First-principles data

Calculations on interstitial B in Ga3AlP4 [P-43m] (an ordered alloy) with HSE06 hybrid DFT (remark: a lower state may be missing; a charge may not be stable; this method missed its lab check) yield a transition level above valence band (+3/+1) of 0.20 eV and a transition level below conduction band (+3/+1) of 2.08 eV.

Calculations on interstitial Ar (Arᵢ) in monoclinic ordered Ga₀.₁₂₅Al₀.₈₇₅N [Cm, monoclinic] (atomically ordered alloy) with G0W0@r2SCAN + r2SCAN relaxation energies (remark: the carriers may be the host's own; a lower state may be missing; an unsure finite-size correction; a charge may not be stable; the host's gap may be too narrow; not converged with the cell's size; not checked against measurements) yield a transition level above valence band (+2/+1) of 1.39 eV.

With DD-r2SCAN, we obtain for a Cu-for-Si substitution (CuSi) in orthorhombic Si₂N₂O [Cmc2₁, orthorhombic] (N↑ − N↓ equivalent to 3 μB at q = 0 and 2 μB at q = -1) a transition level above valence band (0/-1) of 2.06 eV and a transition level below conduction band (0/-1) of 5.98 eV.

Calculations on the complex formed by a N-for-O substitution and a Cl-for-O substitution (NO–ClO) in alpha-Al₂O₃ (global-minimum configuration found for each charge state) with r2SCAN meta-GGA (remark: not checked against measurements) yield a transition level above valence band (+2/+1) of 0.19 eV, a pressure coefficient of the transition level's height above the valence band (+2/+1) of -6 meV/GPa and a pressure coefficient of the transition level's depth below the conduction band (+2/+1) of 56 meV/GPa.

Calculations on the complex formed by interstitial H and an O monovacancy (Hᵢ–V(O)) in ordered Hf₀.₅Zr₀.₅O₂ [Pc, monoclinic] (O site, 2 Hf + 2 Zr neighbours at a mean 2.19 Å, net moment 0 μB at charge -1 and 1 μB at charge -2, metastable form at charge -2) with DD-r2SCAN yield a transition level above valence band (-1/-2) of 5.72 eV and a transition level below conduction band (-1/-2) of 0.61 eV.

With DD-RSH-CAM, we obtain for substitutional Ti (TiGe) in Ge (remark: an unsure finite-size correction; spin-orbit coupling matters here, and is left out; less sure for a partly filled d or f shell; this method missed its lab check) a transition level above valence band (0/-1) of 0.27 eV and a transition level below conduction band (0/-1) of 0.44 eV. When Ge (Fd-3m) is measured, the defect level above the valence band is 0.028 eV (for Ti, single acceptor 0/-, substitutional, corrected for Poole-Frenkel effect, DLTS).

Calculations on the complex formed by a F-for-O substitution and a Ba-for-Hf substitution (FO–BaHf) in monoclinic HfO₂ (at the O site with 3 Hf neighbors (average distance 2.08 Å), spin moment 1 μB in the -2 charge state and 0 μB in the -3 charge state) with HSE06 hybrid DFT (remark: it has rearranged away from the named sites; one charge is never the lowest (negative U)) yield a transition level above valence band (-2/-3) of 5.54 eV and a transition level below conduction band (-2/-3) of 0.18 eV.

Calculations on interstitial Co (Coᵢ) in rhombohedral ordered PbZr₀.₅Ti₀.₅O₃ [R3m, rhombohedral] with HSE06 hybrid DFT (remark: a lower state may be missing; less sure for a partly filled d or f shell; an unsure finite-size correction; the host's gap is unsure; this method missed its lab check) yield a transition level above valence band (+5/+3) of 0.31 eV and a transition level below conduction band (+5/+3) of 3.61 eV.

Calculations on an Ir-for-Zn substitution (IrZn) in cubic ordered Mg₀.₂₅Zn₀.₇₅Se [P4̄3m, cubic] (atomically ordered alloy) with HSE06 hybrid DFT (remark: spin-orbit coupling matters here, and is left out; less sure for a partly filled d or f shell; the host's gap may be too narrow) yield a transition level above valence band (+1/0) of 0.82 eV, a transition level below conduction band (+1/0) of 1.81 eV, a transition level above valence band (0/-1) of 2.33 eV and a transition level below conduction band (0/-1) of 0.30 eV.

With DD-RSH-CAM, we obtain for W on Sc's site in cubic Sc2O3 [Ia-3] (on the 8a site with 6 O neighbours at a mean 2.12 Å) (remark: spin-orbit coupling matters here, and is left out; less sure for a partly filled d or f shell; a charge may not be stable; the host's gap may be too wide) a transition level above valence band (-1/-3) of 7.07 eV and a transition level below conduction band (-1/-3) of 0.21 eV.

With DD-PBE0 on r2SCAN geometries, we obtain for one excess Mo atom in amorphous carbon hydrogenated to 36 at.% H (ground-state site in each structural model, averaged over models) (remark: not checked against measurements; the glass is a bond-switching model; an electronic state is unsure) a transition level above valence band (+1/0) of 0.92 eV.

Calculations on vanadium (V, which isn't a vacancy) on Ge's site in rutile GeO2 [P42/mnm] with r2SCAN with HSE06 band edges (remark: less sure for a partly filled d or f shell; the host's gap may be too narrow; this method missed its lab check) yield a transition level above valence band (+1/0) of 1.34 eV, a transition level below conduction band (+1/0) of 2.42 eV, a transition level above valence band (0/-1) of 3.17 eV and a transition level below conduction band (0/-1) of 0.58 eV.

Calculations on interstitial Ag (Agᵢ) in tetragonal Zn₂SnO₄ [P4₁22, tetragonal] with G0W0@r2SCAN + r2SCAN relaxation energies (remark: a lower state may be missing; less sure for a partly filled d or f shell; the host's gap may be too narrow; not converged with the cell's size; not checked against measurements) yield a transition level above valence band (+2/+1) of 0.78 eV.

With HSE06 hybrid DFT, we obtain for Ga on Si's site next to Sc on Si's site in 4H-SiC [P63mc] (in its lowest form at each charge) (remark: the pair may not be bound; its two charges lie on unlike sites or axes; not checked against measurements) a transition level above valence band (-1/-2) of 1.24 eV, a pressure coefficient of the transition level's height above the valence band (-1/-2) of 7 meV/GPa and a pressure coefficient of the transition level's depth below the conduction band (-1/-2) of -5 meV/GPa.

With HSE06 on r2SCAN geometries, we obtain for an interstitial Tl in porous organosilicate glass (SiCOH) (methyl:Si ratio 2:3) (ground-state site in each structural model, averaged over models) (remark: not checked against measurements; the glass is a bond-switching model) a transition level above valence band (+1/0) of 5.01 eV.

Calculations on Ga on Si's site next to Sn on Si's site in diamond cubic Si [Fd-3m] (net spin 0 μB at charge +1 and 1 μB at charge 0) with HISS (remark: one charge would lose its carrier to a band; this method missed its lab check) yield a transition level above valence band (+1/0) of -0.07 eV and a transition level below conduction band (+1/0) of 1.49 eV.

With r2SCAN meta-GGA, we obtain for Rh on Zn's site in wurtzite ZnO [P63mc] (in its lowest form at each charge) (remark: not checked against measurements) a transition level above valence band (+2/+1) of 0.12 eV, a pressure coefficient of the transition level's height above the valence band (+2/+1) of -13 meV/GPa and a pressure coefficient of the transition level's depth below the conduction band (+2/+1) of 23 meV/GPa.

With HSE06 on r2SCAN geometries, we obtain for an additional Y atom in phosphosilicate glass (PSG) containing one P atom for every eight Si atoms (ground-state site in each structural model, averaged over models) (remark: not checked against measurements; the glass is a bond-switching model) a transition level above valence band (+3/+1) of 2.40 eV and a transition level above valence band (+1/0) of 5.38 eV.

With r2SCAN with HSE06 band edges, we obtain for a vanadium-for-Ti substitution in tausonite (SrTiO₃) (remark: less sure for a partly filled d or f shell; a charge may not be stable; the host's gap is unsure; this method missed its lab check) a transition level above valence band (0/-1) of 2.67 eV, a transition level below conduction band (0/-1) of 0.67 eV, a transition level above valence band (-1/-2) of 2.87 eV and a transition level below conduction band (-1/-2) of 0.46 eV.

With DD-r2SCAN, we obtain for a Fe-for-Zr substitution (FeZr) in monoclinic ZrO₂ (N↑ − N↓ equivalent to 5 μB at q = +1 and 4 μB at q = 0) (remark: the spin is unsure) a transition level above valence band (+1/0) of 1.18 eV and a transition level below conduction band (+1/0) of 4.83 eV.

Calculations on Pt on W's site in WO3 [P21/c] with DD-RSH-CAM (remark: spin-orbit coupling matters here, and is left out; less sure for a partly filled d or f shell) yield a transition level above valence band (-1/-2) of 2.37 eV, a transition level below conduction band (-1/-2) of 1.49 eV, a transition level above valence band (-2/-3) of 3.12 eV and a transition level below conduction band (-2/-3) of 0.74 eV.

Calculations on the complex formed by an O interstitial and a Hf-for-In substitution (Oᵢ–Hf(In)) in bixbyite In₂O₃ (global-minimum configuration found for each charge state) with HSE06 hybrid DFT (remark: not checked against measurements) yield a transition level above valence band (+1/-1) of 2.07 eV, a pressure coefficient of the transition level's height above the valence band (+1/-1) of 0 meV/GPa and a pressure coefficient of the transition level's depth below the conduction band (+1/-1) of 37 meV/GPa.

Calculations on Sn on Ga's site next to a vacancy of Ga in zinc-blende GaAs [F-43m] (in its lowest form at each charge) with HSE06 hybrid DFT yield a transition level above valence band (-1/-2) of 0.49 eV, a pressure coefficient of the transition level's height above the valence band (-1/-2) of -9 meV/GPa and a pressure coefficient of the transition level's depth below the conduction band (-1/-2) of 126 meV/GPa.

Calculations on Tc on Sn's site in rutile SnO2 [P42/mnm] (net spin 1 μB at charge +2 and 2 μB at charge +1) with HISS (remark: this method missed its lab check) yield a transition level above valence band (+2/+1) of 1.00 eV and a transition level below conduction band (+2/+1) of 3.05 eV.